Calculated properties

At the r2SCAN+D3(BJ) level, C18H4Cl4As4S4 (space group P-1) (at 1 GPa) shows a distance from H to its farthest first-shell neighbor of 1.083 Å and a volume change of -6.612 %.
At the r2SCAN+D3(BJ) level, C8H18N4O6 (space group P2_1/c, #14) (at 1 GPa) shows a distance from H to its farthest first-shell neighbor of 1.092 Å and a volume change of -5.519 %.
According to HSE06+D3, C7H5NO5 (space group P-1, #2) (-0.75% biaxial strain in the (001) plane) has a distance from H to its farthest first-shell neighbor of 1.082 Å.
At the HSE06+D3 level, C16H11BrO (space group P2_1/c, #14) (at 1 GPa) shows a distance from H to its farthest first-shell neighbor of 1.095 Å and a volume change of -7.342 %.
At the r2SCAN+D3(BJ) level, C3HClTe3 (space group P2_1/c, #14) (at 6 GPa) shows a distance from H to its farthest first-shell neighbor of 1.080 Å and a volume change of -19.97 %.
According to r2SCAN+D3(BJ), C12H12S4 (space group P2_1/c, #14) (at 2 GPa) has a distance from H to its farthest first-shell neighbor of 1.094 Å and a volume change of -9.526 %.
At the r2SCAN+D3(BJ) level, C12H8AgN5O3 (space group C2, #5) (at 2 GPa) shows a distance from H to its farthest first-shell neighbor of 1.081 Å and a volume change of -9.467 %.
According to rVV10, C5H7N11O6 (space group P-1, #2) (at 1 GPa) has a distance from H to its farthest first-shell neighbor of 1.082 Å and a volume change of -4.926 %.